DFT results

PET-OMAD-S (machine-learned potential) run on Sc10SnSiSe8 in P4/m finished: transverse sound velocity vt of the polycrystalline aggregate = 2.951 km s⁻¹, θD^el = 358.8 K
GGA-PBEsol run on Au12Cu3Zn in P4/mmm, neutral copper antisite on the gold site (site 5 of 5), 32 atoms per supercell finished: mean density of states in a window of roughly ±0.4 eV centred on EF = 0.291 states/eV per atom
HSE06 hybrid DFT run on V2Pt2S3Se5 in P1, antimony incorporated on the vanadium sublattice (next to 3 S and 3 Se), 1 out of 4 finished: computed largest energy gap near the Fermi level = 0.500 eV, computed highest occupied to lowest unoccupied eigenvalue gap = 0.500 eV, net spin magnetisation per cell = 4 μ_B, largest local magnetic moment (spin contribution) = 1.860 μ_B
rev-vdW-DF2 run on SnNi2Se2S in C2/m (remark: doubtful: it includes the strain energy of another functional's geometry) finished: ΔHf = -0.38 eV/atom
HSE06 hybrid DFT run on strontium selenite in P21/m, (100) surface, d_slab = 4.2 Å (remark: doubtful: it includes the strain energy of another functional's geometry) finished: specific surface energy = 0.61 J/m²
r2SCAN meta-GGA run on NbRu3Si2 in P4/mmm, Mo substituting for Nb, 1 in 4 finished: substitution energy = 0.48 eV
DFT-LDA run on Nb3Te4 in P63/m, sodium incorporated on the niobium sublattice, 1 out of 18 (remark: doubtful: it includes the strain energy of another functional's geometry) finished: substitution energy = 0.77 eV
HSEsol run on Ba2Au in I4/mcm, (100) surface, d_slab = 3.9 Å finished: E_vac − EF = 2.16 eV
r2SCAN+rVV10 run on MoRu4Co in P-6m2, (11-20) surface, 6.7 Å film finished: E_vac − EF = 4.39 eV
BLYP run on NiPS in Pca21, neutral nickel vacancy, 24 atoms per supercell finished: mean density of states in a window of roughly ±0.4 eV centred on EF = 0.461 states/eV per atom
GGA-PBEsol run on LiBaBiI6 in P312 finished: G_Hill = 5.81 GPa, Young's modulus E in the Hill approximation = 15.72 GPa, C11 = 28.12 GPa, C12 = 15.71 GPa, C13 = 13.94 GPa, C33 = 20.65 GPa
vdW-DF-cx run on CaIrGaAl in R3m, (11-20) surface, d_slab = 17.1 Å (remark: doubtful: it includes the strain energy of another functional's geometry) finished: specific surface energy = 1.51 J/m²
r2SCAN+D3(BJ) run on TiSn2Pt2Se10 in C2/m, 2D sheet, 2-layer stack finished: energy of cleavage = 0.36 J/m²
GGA-PBEsol run on dittmarite-type KH2NiPO5 (remark: without LO-TO splitting) finished: top zone-centre optical mode = 3305 1/cm
HSE06 hybrid DFT run on zinc orthotitanate in Fd-3m, neutral titanium antisite on the zinc site, 28 atoms per supercell finished: computed largest energy gap near the Fermi level = 2.852 eV, computed highest occupied to lowest unoccupied eigenvalue gap = 0.000 eV, net spin magnetisation per cell = 2 μ_B, largest local magnetic moment (spin contribution) = 0.974 μ_B; vs measured: undoped Zn2TiO4 (cubic inverse spinel, Fd-3m): optical gap 3.44 eV (direct Tauc plot, phase assigned within multiphase powder, diffuse reflectance Tauc plot)
r2SCAN+rVV10 run on Mg3Pd2Ag3 in P-62m, neutral magnesium vacancy, relative to the pure elements, supercell of 24 atoms finished: defect formation energy = 2.01 eV
AM05 run on Ni3Si4 in C2/m, (010) surface, d_slab = 7.2 Å finished: mean density of states in a window of roughly ±0.2 eV centred on EF = 0.516 states/eV per atom
DD-RSH-CAM run on monoclinic arsenic triselenide, iodine incorporated on the selenium sublattice (site 2 of 3), 1 out of 24 (remark: doubtful) finished: computed largest energy gap near the Fermi level = 1.010 eV; vs measured: undoped As2Se3 (monoclinic, P21/c): optical gap 2.0 eV (single crystal, 10 K, direct-transition fit to absorption edge)
r2SCAN meta-GGA run on LaRhIn in P31m, neutral indium vacancy, relative to the pure elements, supercell of 27 atoms finished: defect formation energy = 1.89 eV
GGA-PBEsol run on Tl3Cu3Ta2S8 in P1, zinc incorporated on the copper sublattice (site 2 of 2), 1 out of 6 finished: computed largest energy gap near the Fermi level = 1.629 eV, computed highest occupied to lowest unoccupied eigenvalue gap = 0.000 eV
mBEEF run on Pt4In in I4/m, (100) surface, d_slab = 9.4 Å (remark: doubtful: it includes the strain energy of another functional's geometry) finished: specific surface energy = 1.48 J/m²
GGA-PBEsol run on Ba2SrFeO6 in I4/m, (100) surface, d_slab = 11.8 Å finished: net magnetic moment μ = 0.40 μB/atom
GGA-PBEsol run on SrMg2Ir4Si4 in I-42m, nickel incorporated on the silicon sublattice, 1 out of 12 finished: lattice parameter along the a axis = 6.997 Å, cell parameter along the c axis = 7.984 Å, ⟨dNN⟩ (dopant site, 4-fold coordination) = 2.439 Å, per-atom volume change ΔV/V0 = 0.140 %
GGA-PBEsol run on Sc2CoAs in Amm2, (010) surface, d_slab = 10.7 Å finished: mean density of states in a window of roughly ±0.2 eV centred on EF = 0.640 states/eV per atom, spin polarization near the Fermi level = -5.42 %, largest local magnetic moment (spin contribution) = 0.661 μ_B
r2SCAN meta-GGA run on Nb4Mo3Fe in Pmmm, tungsten incorporated on the molybdenum sublattice (14-fold site), 1 out of 12 (remark: doubtful) finished: net spin magnetisation per cell = 4.872 μ_B
MVS run on InAl2P2As in Cm, (010) surface, d_slab = 6.0 Å finished: electron affinity (EA) = 4.81 eV
PET-OMat-S (machine-learned potential) run on In2Ga3Al2N7 in Cm, neutral nitrogen vacancy (next to 2 Al, 1 Ga and 1 In), relative to the pure elements, supercell of 42 atoms finished: defect formation energy = 2.91 eV
HSE06 hybrid DFT run on Y5InAl4 in P4/mmm, (110) surface, d_slab = 5.1 Å finished: computed band gap = 0.00 eV
PET-OMAD-S (machine-learned potential) run on Zr3Cr8Al in P3m1, Hf substituting for Zr (next to 12 Cr and 4 Zr), 1 in 9 finished: substitution energy = -0.19 eV
r2SCAN meta-GGA run on Ni8Sn2Sb in Immm finished: mean density of states in a window of roughly ±0.4 eV centred on EF = 0.759 states/eV per atom
BEEF-vdW run on Sc5AuAl4 in P4/mmm, (101) surface, d_slab = 9.9 Å (remark: doubtful: it includes the strain energy of another functional's geometry) finished: specific surface energy = 1.56 J/m²
r2SCAN+D3(BJ) run on TiMoGe4 in C2/m finished: mean density of states in a window of roughly ±0.4 eV centred on EF = 0.359 states/eV per atom